Crystal	Symmetry	Functional	Remark	Volume per atom [Å^3/atom]
ordered ZnS0.6Se0.4	R3m	PET-OMat-S (machine-learned potential)	-	21.5
ordered SnS0.75Se0.75Te0.5	Pm	MACE-MPA-0 (machine-learned potential)	doubtful: it relaxed to a cell whose proportions differ from the given one's by over 8%	29.6
Au2TlGa3	Fmm2	PET-OMAD-S (machine-learned potential)	-	19.2
Al5P2As3	R3m	r²SCAN+rVV10	-	21.8